r2SCAN+rVV10 predicts that the barium cerium arsenide BaCeAs2 (P6_3/mmc, No. 194) has a formation energy per atom of -1.48 eV atom⁻¹.